DFT results

DFT (r2SCAN) predicts that Mg$_{4}$BaSi$_{3}$ (P4/mmm, No. 123) has a percent expansion of the a axis for 1% volume expansion of 0.33 and a percent change in lattice parameter c per 1% change in volume of 0.35.
DFT (r2SCAN) predicts that VHfSi (P4/nmm, No. 129) has a percent expansion of the a axis for 1% volume expansion of 0.35 and a percent change in lattice parameter c per 1% change in volume of 0.30.
DFT (r2SCAN) gives Nb5Ge3 (I4/mcm) a percent expansion of the a axis for 1% volume expansion of 0.30 and a percent change in lattice parameter c per 1% change in volume of 0.40.
DFT (r2SCAN) predicts that WBa$_{2}$O$_{5}$ (Pnma, No. 62) has a percent expansion of the a axis for 1% volume expansion of 0.44, a per cent change in b-axis length for a unit-cell volume change of 1 per cent of 0.28 and a percent change in lattice parameter c per 1% change in volume of 0.28.
r2SCAN+U gives Ti4O5 (I4/m) (remark: In frozen waves, with the same functional and other k-points, the mode nearest to the one at 177 cm⁻¹ lies at 189, so that frequency is doubtful; In frozen waves, with the same functional and other k-points, the mode nearest to the one at 539 cm⁻¹ lies at 515, so that frequency is doubtful) a percent expansion of the a axis for 1% volume expansion of 0.36 and a percent change in lattice parameter c per 1% change in volume of 0.28.
DFT (r2SCAN) predicts that Ho$_{2}$SiO$_{4}$S (Pbcm, No. 57) has a percent expansion of the a axis for 1% volume expansion of 0.48, a per cent change in b-axis length for a unit-cell volume change of 1 per cent of 0.22 and a percent change in lattice parameter c per 1% change in volume of 0.30.
DFT (r2SCAN) gives Sn$_{7}$La$_{3}$ (Cmmm, No. 65) a percent expansion of the a axis for 1% volume expansion of 0.22, a per cent change in b-axis length for a unit-cell volume change of 1 per cent of 0.60 and a percent change in lattice parameter c per 1% change in volume of 0.18.
DFT (r2SCAN) predicts that AlCoLa$_{3}$S$_{7}$ (P6$_{3}$, No. 173) has a percent expansion of the a axis for 1% volume expansion of 0.22 and a percent change in lattice parameter c per 1% change in volume of 0.55.